* YNbO4 in P2/c: DFT-HSE06 E_f -3.30 eV atom⁻¹
* orthorhombic TlSr2La2Ni2O9 in Fmm2, orthorhombic: DFT-r2SCAN elongation of the equilibrium crystal habit 1, flatness of the equilibrium crystal shape 1.03, average surface energy γ_avg of the Wulff particle 1.10 J/m², formation energy of a 5-nanometer particle -2.290 eV atom⁻¹, Wadell sphericity of the Wulff polyhedron 0.95
* tetragonal Al2CS in I-42d, tetragonal, Ca_Al: the study of a defect (r2SCAN, along one configuration coordinate) defect luminescence FWHM at 300 K 0.37 eV, Huang-Rhys factor of the defect 6.9
* hexagonal Sc3AlN2 in P6_3/mmc, hexagonal: DFT-PBEsol average surface energy γ_avg of the Wulff particle 1.63 J/m², dominant facet family's share of the equilibrium crystal shape (ECS) area 50 %, flatness of the equilibrium crystal shape 1, elongation of the equilibrium crystal habit 1.27, Wadell sphericity of the Wulff polyhedron 0.93, formation energy of a 5-nanometer particle -1.336 eV atom⁻¹
* triclinic Sr8HfZr7O24 in P-1, triclinic, (20-1)-oriented surface: DFT-r2SCAN surface energy σ 1.27 J/m²
* hexagonal V2IrC in P6_3/mmc, hexagonal: DFT-r2SCAN theoretical density 11.16 g/cc, ΔE vs. competing phases 10 meV/atom, cohesion energy 6.64 eV atom⁻¹, Fermi-level density of states 0.62 per eV per atom
* hexagonal HfAgGa in P-6m2, hexagonal: DFT-r2SCAN E_f -0.26 eV atom⁻¹
* RbV4O8 in I4/m, neutral O vacancy: DFT-r2SCAN vacancy-induced change in total magnetic moment 2 Bohr magnetons